CoFe8Pd3 (space group No. 10); GGA-PBEsol; calculated band gap 0.00 eV